DFT results

r2SCAN+rVV10 with HSE06 band edges gives cubic Al(111)/orthorhombic Si2N2O(010), fit 3 (remark: this method failed a lab check: a barrier's change between two metals on one substrate) a Schottky barrier height for electrons of 4.13 eV and a Schottky barrier height for holes of 2.52 eV.
r2SCAN+rVV10 with HSE06 band edges predicts that cubic TaN(100)/cubic KCl(100), fit 2 (remark: this method failed a lab check: a barrier's change between two metals on one substrate) has a Schottky barrier height for electrons of 1.57 eV and a Schottky barrier height for holes of 5.02 eV.
r2SCAN+rVV10 with HSE06 band edges predicts that P63/mmc Ti2AlC(0001) on Pnnm RuAs2(010) (remark: this method failed a lab check: a barrier's change between two metals on one substrate) has a Schottky barrier height for electrons of 0.0177 eV and a Schottky barrier height for holes of 0.980 eV.
r2SCAN+rVV10 with HSE06 band edges predicts that hexagonal Hf(0001)/cubic Be2C(111) (remark: this method failed a lab check: a barrier's change between two metals on one substrate) has a Schottky barrier height for electrons of 1.34 eV and a Schottky barrier height for holes of 0.570 eV.
r2SCAN+rVV10 with HSE06 band edges gives hexagonal MoP(10-10)/hexagonal GaN(10-10) (remark: this method failed a lab check: a barrier's change between two metals on one substrate) a Schottky barrier height for electrons of 0.277 eV and a Schottky barrier height for holes of 2.92 eV.
r2SCAN+rVV10 with HSE06 band edges gives cubic Ni(110)/cubic CaO(100), fit 2 (remark: this method failed a lab check: a barrier's change between two metals on one substrate) a Schottky barrier height for electrons of 2.30 eV and a Schottky barrier height for holes of 3.01 eV.
r2SCAN+rVV10 with HSE06 band edges gives cubic NbN(100)/cubic NbRuSb(100) (remark: this method failed a lab check: a barrier's change between two metals on one substrate) a Schottky barrier height for electrons of 0.236 eV and a Schottky barrier height for holes of 0.757 eV.
r2SCAN+rVV10 with HSE06 band edges predicts that cubic Pd(100)/tetragonal Ba4As2O(001) (remark: this method failed a lab check: a barrier's change between two metals on one substrate) has a Schottky barrier height for electrons of 0.255 eV and a Schottky barrier height for holes of 0.878 eV.
r2SCAN+rVV10 with HSE06 band edges gives the Au(111)/monolayer SnO junction (remark: this method failed a lab check: a barrier's change between two contacts, against spectra) a Schottky barrier height for electrons of 1.46 eV and a Schottky barrier height for holes of 2.53 eV.
r2SCAN with HSE06 band edges gives Bi/ZnS(001) (remark: this method failed a lab check: a barrier's change between two contacts on one III–V crystal; this method failed a lab check: a barrier's change between two nitrides or other such compounds on Si or Ge) a Schottky barrier height for electrons of 1.62 eV and a Schottky barrier height for holes of 1.73 eV. When Bi on ZnS is measured, the Schottky barrier for electrons is 1.14 eV (300 K, n-type, highest reported value).
r2SCAN with HSE06 band edges gives TaGe2/Si(001) a Schottky barrier height for electrons of 0.374 eV and a Schottky barrier height for holes of 0.745 eV.
r2SCAN+rVV10 with HSE06 band edges gives Fe(110) bonded to rutile-structured GeO2(110) a Schottky barrier height for electrons of 0.806 eV.
r2SCAN+rVV10 with HSE06 band edges gives the AuIn2(111)/monolayer PtSe2 junction (remark: this method failed a lab check: a barrier's change between two contacts, against spectra) a Schottky barrier height for electrons of 0.788 eV and a Schottky barrier height for holes of 0.953 eV.
r2SCAN+rVV10 with HSE06 band edges predicts that hexagonal RhTe(10-10)/cubic ZnGa2O4(100), fit 2 (remark: this method failed a lab check: a barrier's change between two metals on one substrate) has a Schottky barrier height for electrons of 0.668 eV and a Schottky barrier height for holes of 3.75 eV.
r2SCAN+rVV10 with HSE06 band edges predicts that the Au(111)/monolayer InSe junction (remark: this method failed a lab check: a barrier's change between two contacts, against spectra) has a Schottky barrier height for electrons of 0.448 eV and a Schottky barrier height for holes of 1.96 eV.
r2SCAN+rVV10 with HSE06 band edges predicts that cubic Nb(110)/cubic LaN(100), fit 2 (remark: this method failed a lab check: a barrier's change between two metals on one substrate) has a Schottky barrier height for electrons of -0.628 eV and a Schottky barrier height for holes of 1.27 eV.